First-principles data

* rhodium (Fm$\bar{3}$m, cubic), ledge along [001] on the (110)-oriented surface, unreconstructed, one layer high, from the vicinal (210) surface with terraces 4.0 Å wide: PBEsol (remark: the same calculation in r2SCAN+rVV10 missed its lab check) step formation energy E$_{step}$ per unit cell along the step 309 meV, formation energy per unit length of step edge 81.8 meV/Å